GaBNSb (P3m1), neutral vacant gallium site (VGa), 36-atom simulation cell
functional: GGA-PBEsol
density of states within about 0.4 eV of the Fermi level: 0.125 states/eV per atom

A15 Ti3Ir (Pm-3n), mercury on the iridium site (HgIr), 1 of 8 replaced
functional: r²SCAN
density of states within about 0.4 eV of the Fermi level: 1.194 states/eV per atom